formula; space group; system; method; remark; substitutional energy [eV]
InGaS3; P61; iridium-on-indium substitution (Ir_In), 1 in 6; GGA-PBEsol; -; 1.94
SrSiO3; Pm-3m; Zr substituting for Sr, 1 in 8; HSE; doubtful: it includes the strain energy of another functional's geometry; 4.32
Zr2BiAs; P63/mmc; cadmium-on-bismuth substitution (Cd_Bi), 1 in 8; DFT-LDA; doubtful: it includes the strain energy of another functional's geometry; 1.83
Ba2MnO4; I4/mmm; rubidium-on-barium substitution (Rb_Ba), 1 in 10; r²SCAN; not the ground state; 4.44
CsCl-type RuSi; Pm-3m; In substituting for Si, 1 in 16; r²SCAN; -; 1.83
Mg2Sn2P3As; C2; indium-on-magnesium substitution (In_Mg), 1 in 12; HSE; doubtful; 1.61
L12 Au3Cu; -; antimony-on-gold substitution (Sb_Au), 1 in 24; GGA-PBEsol; -; 0.49
Mg15Sb; P-6m2; silver-on-magnesium substitution (Ag_Mg) (site 2 of 5), 1 in 45; LAK; doubtful: it includes the strain energy of another functional's geometry; -0.21
PtCuAl; P-3m1; palladium-on-platinum substitution (Pd_Pt), 1 in 12; HSE; -; 0.28
LiNbO2; P63/mmc; Re substituting for Li, 1 in 8; r2SCAN+D3(BJ); -; 9.35
BaCu3O4; Cmmm; vanadium-on-copper substitution (site 1 of 2), 1 in 12; GGA-PBEsol; -; -2.33
LTO lanthanum cuprate; -; gallium-on-copper substitution (Ga_Cu), 1 in 4; HSE; -; -2.99
filled skutterudite YRu4P12; -; sulfur-on-phosphorus substitution (S_P), 1 in 24; HSE; doubtful: it includes the strain energy of another functional's geometry; -0.26
Nb3Si2; P4/mbm; chromium-on-niobium substitution (Cr_Nb) (6-fold site), 1 in 18; HSE; doubtful: it includes the strain energy of another functional's geometry; 1.71
Ta2NbCN2; Cm; Hf substituting for Ta (site 2 of 4), 1 in 12; r²SCAN; doubtful; 0.23
Ga4As3Bi; P-43m; tin-on-bismuth substitution (Sn_Bi), 1 in 4; MS0; doubtful; 0.37